DFT results

OH-terminated α-cristobalite SiO₂(101), 4.9 single SiOH/nm², reaction O-Ru(EtCp)* + N2H4 → O-Ru(NHNH2)* + EtCpH (co-reactant's ligand exchange; following O-H* + Ru(EtCp)(dmpd) → O-Ru(EtCp)* + Hdmpd; the grafted Ru is bonded to one O and one OH of the surface; dmpd = 2,4-dimethylpentadienyl), 1.63 nm² supercell / transition-state theory on RPBE//r²SCAN+rVV10 (remark: r2SCAN+rVV10 missed its lab check on barriers; a spin crossing wasn't calculated; the products lie above the transition state; the reference surface relaxed to a lower form) / common logarithm of the rate constant in s⁻¹ for the adsorbed reactant to cross the barrier at 100 °C -10.5 / common logarithm of the rate constant in s⁻¹ for the adsorbed reactant to cross the barrier at 200 °C -5.7 / common logarithm of the rate constant in s⁻¹ for the adsorbed reactant to cross the barrier at 300 °C -2.6 / common logarithm of the rate constant in s⁻¹ for the adsorbed reactant to cross the barrier at 400 °C -0.4